Calculated properties

At the WC level, LuHf2Zr [Pmm2] shows a cell volume per atom of 22.9 Å³/atom.